Calculated properties

tetragonal Ga2Ag2Ca (P4/nmm), neutral V_{Ga} defect (4-fold site), cell size N_atoms = 30 by DFT-PBEsol => density of states within about 0.4 eV of the Fermi level 0.469 states/eV per atom
tetragonal RhCr8 (I4/mmm), (101)-oriented surface, 8.1 Å thin film by DFT (r2SCAN) => mean distance to the nearest neighbour 2.298 Å, distance between the film's outermost nuclei 6.854 Å, shortest distance between two atoms 2.065 Å
tetragonal AlInSc2C (P4/mmm) by hybrid DFT (HSE06) => bulk modulus 111 GPa
monoclinic AlKS2 (C2/c) by DD-PBE0 => theoretical widest gap near the Fermi level 5.475 eV, theoretical gap between filled and empty levels 5.475 eV